formula, symmetry, system, theory, result
NbSe2, P63/mmc, -, DFT (LDA), electronic density of states near the Fermi level (within about 0.4 eV) 0.630 states/eV per atom
Co2CdGe2, C2/m, -, DFT (PBEsol), electronic density of states near the Fermi level (within about 0.4 eV) 0.905 states/eV per atom
HfRu4VN6, P3m1, -, TPSS, electronic density of states near the Fermi level (within about 0.4 eV) 0.509 states/eV per atom
Ta8Co3C, P422, -, DFT (r2SCAN), electronic density of states near the Fermi level (within about 0.4 eV) 0.782 states/eV per atom
Ba4Co2Ag2CN, I4/mmm, -, TM, electronic density of states near the Fermi level (within about 0.4 eV) 0.548 states/eV per atom
Ni3AgAu2In6, R-3, (0001)-plane biaxial strain: +1.5%, vdW-DF3-opt1, electronic density of states near the Fermi level (within about 0.4 eV) 0.466 states/eV per atom
LuCo, P21/m, -, DFT (r2SCAN), electronic density of states near the Fermi level (within about 0.4 eV) 1.003 states/eV per atom; highest Γ-point phonon frequency of the simulation cell 288.4 1/cm
Pd2PtIn3, P-3m1, -, MS-B86bl, electronic density of states near the Fermi level (within about 0.4 eV) 0.341 states/eV per atom; mixing enthalpy with respect to Pm-3m PdIn and Pm-3m PtIn -16.66 meV per atom